InHf4C2As in P-6m2 by MACE-MPA-0 (machine-learned potential) -> volume 16.8 Å3/atom
Sn3Si5 in R3m, at 4 GPa by MACE-MPA-0 (machine-learned potential) -> volume 24.5 Å3/atom
LuNbO4 in P2/c by optB86b-vdW (remark: doubtful: it includes the strain energy of another functional's geometry) -> formation energy from the elements -3.28 eV atom⁻¹
NbScSr2O6 in Fm-3m by r2SCAN -> lowest zone-centre optic mode frequency (negative when imaginary) -151.2 cm⁻¹